First-principles data

r²SCAN+rVV10 run on isolated Al adatom on Au(111) under 3% biaxial tensile strain finished: shortest interatomic distance to Au at the top of the lowest hopping barrier = 2.38 Å, adatom height at the transition state of the easiest hop, relative to the clean surface's outermost atom = 1.44 Å, net atomic charge from Bader analysis at the saddle of the easiest hop = 1.50 e, absolute Hirshfeld spin moment of the adatom at the saddle point of the easiest hop = 0.00 Bohr magnetons